We ran rev-vdW-DF2 on the Al/Ru-terminated RuAl(110) slab with H substituted for one of its top-layer Ru atoms (H displaced to one side of the vacant site, energy includes forming the vacancy) and found that its perpendicular height of hydrogen measured from the outermost atoms of the clean surface is 0.75 Å, its shift of H from its lattice site is 1.73 Å, its closest hydrogen–ruthenium contact distance is 1.69 Å, its closest hydrogen–aluminum contact distance is 2.00 Å, its Bader net atomic charge Q(H) is -0.41 e and its maximum displacement of the host atoms is 0.09 Å.